First-principles data

Formula & Case & Theory & Remark & O-H stretching frequency in the harmonic approximation [1/cm] & d_O-H [Å] & Bader charge of the hydrogen atom [e] \\
\hline
interstitial H in amorphous In-Ga-Zn-O with an In:Ga:Zn atomic ratio of 1:1:2 & charge +1, hydroxyl O bonded to Zn at 2.14 Å and In at 2.18 and 2.37 Å, next O at 2.61 Å from H & DFT-r2SCAN & a learned potential made the glass; this method's wavenumbers just missed their lab check & 3726 & 0.967 & 0.57 \\
hydrogen interstitial in a-InGaZnO₄ & q = +1, hydroxyl site: O coordinated by Zn (2.00 Å), Zn (2.15 Å), In (2.18 Å), next O 2.11 Å away from H & DFT-r2SCAN & a learned potential made the glass; this method's wavenumbers just missed their lab check & 3505 & 0.979 & 0.60 \\
interstitial H in amorphous In-Ga-Zn-O with an In:Ga:Zn atomic ratio of 1:2:1 & q = +1, H attached to an O that binds Zn at 1.99 Å, 2.03 Å and 2.09 Å, with the second-nearest O 2.58 Å from H & DFT-r2SCAN & a learned potential made the glass; this method's wavenumbers just missed their lab check & 3732 & 0.967 & 0.58 \\
a-Ga-Zn-O (Ga:Zn = 1:1) containing an H_i defect & charge +1, hydroxyl O bonded to Ga at 1.88 Å and Zn at 2.07 and 2.27 Å, next O at 1.71 Å from H & DFT-r2SCAN & a learned potential made the glass; this method's wavenumbers just missed their lab check & 3042 & 1.001 & 0.61 \\
interstitial H in amorphous Ga-Zn oxide (Ga:Zn = 2:1) & charge -1, as a hydroxyl whose O is bonded to Ga at 1.90 Å, Zn at 1.95 Å, with the next O 1.7 Å from H & DFT-r2SCAN & a learned potential made the glass; this method's wavenumbers just missed their lab check & 3236 & 0.988 & 0.62 \\
interstitial H in amorphous In-Ga-Zn-O with an In:Ga:Zn atomic ratio of 3:2:1 & OH species in charge state +1, O–Ga bond length 1.93 Å, O–In bond length 2.23 Å, nonbonded H···O 1.75 Å to the next O & DFT-r2SCAN & a learned potential made the glass; this method's wavenumbers just missed their lab check & 3292 & 0.987 & 0.61 \\
interstitial H in amorphous In-Ga-Zn-O with an In:Ga:Zn atomic ratio of 1:1:4 & q = +1, H attached to an O that binds Ga at 1.87 Å and 1.94 Å, with the second-nearest O 1.75 Å from H & DFT-r2SCAN & a learned potential made the glass; this method's wavenumbers just missed their lab check & 3210 & 0.990 & 0.64 \\
interstitial H in amorphous In-Ga-Zn-O with an In:Ga:Zn atomic ratio of 2:1:2 & q = +1, H attached to an O that binds In at 2.08 Å and 2.15 Å, with the second-nearest O 1.74 Å from H & DFT-r2SCAN & a learned potential made the glass; this method's wavenumbers just missed their lab check & 3320 & 0.985 & 0.61 \\